{"formula": "GaPt2Ca2", "sg": "C2/c, #15", "xc": "r²SCAN", "flat-surface solar absorptance [%]": 44, "Q_LSP (−ε′/ε″) at 633 nm": 0.18, "spectral reflectance at 633 nm [%]": 53, "luminous transmittance in daylight (10 nm film) [%]": 34, "absolute reflectance anisotropy between polarizations at 633 nm [points]": 30, "avg. imaginary dielectric constant from band-to-band transitions (800–2500 nm)": 36.3}
{"formula": "AlNi2Si3", "sg": "Pn-3m, #224", "xc": "r²SCAN", "flat-surface solar absorptance [%]": 46, "Q_LSP (−ε′/ε″) at 633 nm": 0.00, "spectral reflectance at 633 nm [%]": 39, "luminous transmittance in daylight (10 nm film) [%]": 30, "absolute reflectance anisotropy between polarizations at 633 nm [points]": 0, "avg. imaginary dielectric constant from band-to-band transitions (800–2500 nm)": 10.9}